α-quartz silicon dioxide (P3_221), Ge_Si–C_Si pair, net spin 1 μB at charge +1 and 0 μB at charge 0 | r²SCAN | mass-weighted displacement ΔQ between the charge states (+1/0) 5.94 amu^½ Å | largest displacement of an atom between the charge states (+1/0) 0.74 Å
3C-SiC (F-43m), Zn on Si's site, net spin 2 μB at charge 0 and 1 μB at charge -1 | r²SCAN | mass-weighted displacement ΔQ between the charge states (0/-1) 1.37 amu^½ Å | largest displacement of an atom between the charge states (0/-1) 0.13 Å
rhombohedral perovskite lanthanum aluminum oxide, V_O, net spin 1 μB at charge +1 and 0 μB at charge 0 | r²SCAN | mass-weighted displacement ΔQ between the charge states (+1/0) 1.94 amu^½ Å | largest displacement of an atom between the charge states (+1/0) 0.09 Å
monoclinic zirconium oxide (P2_1/c), Fe_Zr, net spin 5 μB at charge -1 and 4 μB at charge -2 | HSE | mass-weighted displacement ΔQ between the charge states (-1/-2) 1.51 amu^½ Å | largest displacement of an atom between the charge states (-1/-2) 0.16 Å